According to r²SCAN with HSE06 band edges, a Ba-on-Pt antisite defect in cubic Ba2PtZrO6 (Fm-3m) (remark: further charges may be stable) has a unpaired electrons (charge -1) of 1 and a unpaired electrons (charge -2) of 0.00.